Calculated properties

At the ωB97M-V//ωB97X-D3(BJ) level, the gas-phase abstraction Ta(N(CH3)2)5 + CH3 → Ta(CH3NCH2)(N(CH3)2)4 + CH4 (remark: this method missed its lab check on transition metals' reaction enthalpies) shows an enthalpy change of the reaction at 298 K of -73.9 kJ/mol, a Gibbs free energy change for the reaction at 100 °C and 1 bar of -76.2 kJ/mol, a Gibbs free energy change for the reaction at 200 °C and 1 bar of -76.8 kJ/mol, a Gibbs free energy change for the reaction at 300 °C and 1 bar of -77.3 kJ/mol and a Gibbs free energy change for the reaction at 400 °C and 1 bar of -77.7 kJ/mol.
According to PBE0-D3(BJ)//ωB97X-D3(BJ), the gas-phase conversion of In(CH3)(NH2)2 to In(NH2)3 via protonolysis by NH3 with release of CH4 has an enthalpy change of the reaction at 298 K of -19.3 kJ/mol.
According to ωB97M-V//ωB97X-D3(BJ), gas-phase ligand exchange between Ta(CH3)3Cl2 and Ga(CH3)3 to form Ta(CH3)4Cl and Ga(CH3)2Cl (remark: not checked against measurements) has an enthalpy change of the reaction at 298 K of 42.6 kJ/mol, a Gibbs free energy change for the reaction at 100 °C and 1 bar of 35.4 kJ/mol, a Gibbs free energy change for the reaction at 200 °C and 1 bar of 33.0 kJ/mol, a Gibbs free energy change for the reaction at 300 °C and 1 bar of 30.4 kJ/mol and a Gibbs free energy change for the reaction at 400 °C and 1 bar of 27.7 kJ/mol.
According to ωB97M-V//ωB97X-D3(BJ), the gas-phase protolysis Ni(CH2CHCH2)Cp + CH3CH(CH3)OH → Ni(CH3CH(CH3)O)Cp + CH3CHCH2 (remark: this method missed its lab check on transition metals' reaction enthalpies) has an enthalpy change of the reaction at 298 K of 7.8 kJ/mol, a Gibbs free energy change for the reaction at 100 °C and 1 bar of 1.1 kJ/mol, a Gibbs free energy change for the reaction at 200 °C and 1 bar of 0.1 kJ/mol, a Gibbs free energy change for the reaction at 300 °C and 1 bar of -0.7 kJ/mol and a Gibbs free energy change for the reaction at 400 °C and 1 bar of -1.3 kJ/mol.
According to CCSD(T)//ωB97X-D3(BJ), gas-phase ligand exchange between TiH2Br2 and SiH4 to form TiH3Br and SiH3Br (remark: not checked against measurements) has an enthalpy change of the reaction at 298 K of 135.5 kJ/mol.
At the PW6B95-D3(BJ)//ωB97X-D3(BJ) level, the gas-phase conversion of HfF4 to HfBrF3 via protonolysis by HBr with release of HF (remark: the same calculation in ωB97M-V missed its lab check on transition metals' reaction enthalpies) shows an enthalpy change of the reaction at 298 K of 22.5 kJ/mol.
According to r²SCAN-D4//ωB97X-D3(BJ), the bimolecular oxidative-addition reaction between RhH(PF3)3(g) and HCl(g) producing RhH2Cl(PF3)3(g) (remark: the same calculation in ωB97M-V missed its lab check on transition metals' reaction enthalpies) has an enthalpy change of the reaction at 298 K of -76.9 kJ/mol.
According to r²SCAN-D4//ωB97X-D3(BJ), the gas-phase oxidative addition IrCp(CO) + HBr → IrHCpBr(CO) (remark: the same calculation in ωB97M-V missed its lab check on transition metals' reaction enthalpies; strong spin-orbit coupling is left out) has an enthalpy change of the reaction at 298 K of -254.6 kJ/mol.
At the r²SCAN-D4//ωB97X-D3(BJ) level, the gas-phase silylation IrCl(CO)3 + SiHCl3 → Ir(SiCl3)(CO)3 + HCl (remark: not checked against measurements) shows an enthalpy change of the reaction at 298 K of 21.9 kJ/mol.
According to r²SCAN-D4//ωB97X-D3(BJ), the gas-phase abstraction Rh(EtCp)(chd) + OH → Rh(cyclo[C(CH2CH2)CHCHCHCH])(chd) + H2O (chd: 1,3-cyclohexadiene) (remark: the same calculation in ωB97M-V missed its lab check on transition metals' reaction enthalpies) has an enthalpy change of the reaction at 298 K of -78.5 kJ/mol.
At the r²SCAN-D4//ωB97X-D3(BJ) level, the gas-phase abstraction GeCl4 + GeH3 → GeCl3 + GeH3Cl shows an enthalpy change of the reaction at 298 K of -29.6 kJ/mol.
According to PW6B95-D3(BJ)//ωB97X-D3(BJ), the formation of Ga(CH2)(CH3)2 and CHF3 from Ga(CH3)3 and CF3 via gas-phase abstraction has an enthalpy change of the reaction at 298 K of -21.9 kJ/mol.
At the PW6B95-D3(BJ)//ωB97X-D3(BJ) level, the gas-phase oxidative addition Mo(CH2CHCHCH2)2 + H2O → MoH(CH2CHCHCH2)2(OH) (remark: the same calculation in ωB97M-V missed its lab check on transition metals' reaction enthalpies) shows an enthalpy change of the reaction at 298 K of -107.8 kJ/mol.
According to ωB97M-V//ωB97X-D3(BJ), vapor-phase SiHCl insertion into a bond of GaF3 producing Ga(SiHClF)F2 has an enthalpy change of the reaction at 298 K of -270.4 kJ/mol, a Gibbs free energy change for the reaction at 100 °C and 1 bar of -215.0 kJ/mol, a Gibbs free energy change for the reaction at 200 °C and 1 bar of -199.2 kJ/mol, a Gibbs free energy change for the reaction at 300 °C and 1 bar of -183.5 kJ/mol and a Gibbs free energy change for the reaction at 400 °C and 1 bar of -167.8 kJ/mol.
According to PBE0-D3(BJ)//ωB97X-D3(BJ), the bimolecular oxidative-addition reaction between RhH(PF3)3(g) and Si2H6(g) producing RhH(SiH3)2(PF3)3(g) (remark: the same calculation in ωB97M-V missed its lab check on transition metals' reaction enthalpies) has an enthalpy change of the reaction at 298 K of -134.9 kJ/mol.
At the PBE0-D3(BJ)//ωB97X-D3(BJ) level, the gas-phase ligand exchange SiH3N(CH3)2 + TiCl4 → SiH2ClN(CH3)2 + TiHCl3 (remark: not checked against measurements) shows an enthalpy change of the reaction at 298 K of 60.4 kJ/mol.
According to PBE0-D3(BJ)//ωB97X-D3(BJ), the gas-phase oxidative addition WCp2 + H2S → WHCp2(SH) (remark: the same calculation in ωB97M-V missed its lab check on transition metals' reaction enthalpies; strong spin-orbit coupling is left out) has an enthalpy change of the reaction at 298 K of -195.8 kJ/mol.
According to CCSD(T)//ωB97X-D3(BJ), the gas-phase conversion of Sn(CH3)2(OH)2 to Sn(CH3)(OH)3 via protonolysis by H2O with release of CH4 has an enthalpy change of the reaction at 298 K of -45.7 kJ/mol.
At the PW6B95-D3(BJ)//ωB97X-D3(BJ) level, the gas-phase ligand exchange SnH3(CH3) + AlH3 → SnH4 + AlH2(CH3) (remark: not checked against measurements) shows an enthalpy change of the reaction at 298 K of -22.8 kJ/mol.
According to PBE0-D3(BJ)//ωB97X-D3(BJ), the gas-phase conversion of InF3 to InBrF2 via protonolysis by HBr with release of HF has an enthalpy change of the reaction at 298 K of -85.8 kJ/mol.
At the CCSD(T)//ωB97X-D3(BJ) level, the gas-phase oxidative addition Rh(CH2CHCH2)(CO)2 + PH3 → RhH(CH2CHCH2)(PH2)(CO)2 (remark: the same calculation in ωB97M-V missed its lab check on transition metals' reaction enthalpies; a species has a lower, rearranged form) shows an enthalpy change of the reaction at 298 K of 16.7 kJ/mol.
According to PW6B95-D3(BJ)//ωB97X-D3(BJ), the gas-phase protolysis RhCl3 + CH3CH(CH3)OH → Rh(CH3CH(CH3)O)Cl2 + HCl (remark: the same calculation in ωB97M-V missed its lab check on transition metals' reaction enthalpies; a ground state's spin is unsure) has an enthalpy change of the reaction at 298 K of 6.5 kJ/mol.
At the ωB97M-V//ωB97X-D3(BJ) level, the gas-phase reaction Ru(C2H5)Cp(CO)2 + C6H5OH → Ru(OC6H5)Cp(CO)2 + C2H6 (second reactant: a molecular model of a phenolic hydroxyl; surface modeled: an oxidised carbon mask, or a resist) (remark: not checked against measurements) shows an enthalpy change of the reaction at 298 K of -13.9 kJ/mol, a Gibbs free energy change for the reaction at 100 °C and 1 bar of -4.7 kJ/mol, a Gibbs free energy change for the reaction at 200 °C and 1 bar of -1.4 kJ/mol, a Gibbs free energy change for the reaction at 300 °C and 1 bar of 2.2 kJ/mol and a Gibbs free energy change for the reaction at 400 °C and 1 bar of 5.9 kJ/mol.
According to r²SCAN-D4//ωB97X-D3(BJ), the gas-phase ligand exchange Co(acac)2 + SiH(CH3)3 → CoH(acac) + Si(CH3)3(OC(CH3)(CHC(CH3)(O))) (acac: acetylacetonate) (remark: not checked against measurements) has an enthalpy change of the reaction at 298 K of 143.7 kJ/mol.